crystal	functional	remark	bond dissociation energy at 0 K [eV]
gas-phase dissociation ZnEtCl → ZnEt + Cl	B2GP-PLYP-D3(BJ)//ωB97X-D3(BJ)	not checked against measurements	4.57
the gas-phase dissociation Al(EtCp)Me2 → Al(EtCp)Me + CH3	ωB97M-V//ωB97X-D3(BJ)	not checked against measurements	3.40